rev-vdW-DF2//r²SCAN+rVV10 predicts that an inhibitor layer of 1,3-diisopropylimidazol-2-ylidene (bound by IiPr → C9H15N2* + ½ H2) on pristine (100) surface of TiN (1.78 nm² periodic slab model) (remark: r2SCAN+rVV10 missed its lab check on layers' densities and losses; its electronic state is in doubt) has a saturation coverage, until sites run out or further molecules gain over 0.5 eV less than the first of 1.7 molecules per nm².